Calculated properties

Q: What does PBEsol give for Te substituting for Mg (site 2 of 2) in Mg3V2O8 in Cmce (1 in 6)?
A: The a-axis lattice constant is 6.142 Å, the length of lattice vector b is 11.65 Å, the c-axis lattice parameter is 8.381 Å, the average bond length at the dopant site (6 nearest neighbors) is 2.197 Å and the relative change in volume per atom is 4.650 %.

Q: What does r²SCAN+rVV10 give for Al substituting for Fe (Al_Fe) in L12 FePd3 in Pm-3m, #221 (1 out of 8)?
A: The ΔE_sub is -1.8 eV.

Q: What does r²SCAN+D3(BJ) give for W2ReMo2S6Se4 in Cm, #8?
A: The heat of formation is -0.8 eV atom⁻¹.

Task: estimate the DSH result for P substituting for Ga (P_Ga) in gallium(III) arsenide (1 out of 16) (remark: doubtful).
Answer: theoretical largest E_g near the Fermi energy 0.664 eV
Measurements on undoped GaAs (zincblende, F-43m) find a band gap of 1.43 eV.

Q: What does GW (G0W0 from r²SCAN) give for Mg4CdHgZn2Se8 in Pm?
A: The theoretical band gap E_g is 2.0 eV.

Task: estimate the HSE06 result for a (0001)-oriented surface of calcia in P63/mmc, #194 (9.5 Å thick layer).
Answer: surface energy per unit area 0.6 J m-2
In the lab, CaO (Fm-3m) shows a mean surface energy of 1.31 J/m² (298 K, surface enthalpy).

Task: estimate the HSE06 result for Ca2AgCu4Ga3 in C222.
Answer: N(E) within ~0.4 eV of E_F 0.364 states/eV per atom

Task: estimate the HSE06 result for Cs2NiCl5 in I4mm, #107.
Answer: a-axis lattice constant 7.407 Å, c-axis lattice parameter 10.10 Å, theoretical density 3.009 g/cm³, mean NN distance 2.582 Å and shortest interatomic distance 2.212 Å